{"formula": "C2H5* + O* -> CH3CH* + OH* on Rh (100)", "xc": "r²SCAN+rVV10//rev-vdW-DF2", "remark": "the same calculation in rev-vdW-DF2 missed its lab check", "transition-state energy relative to the separately adsorbed reactants [eV]": 0.94}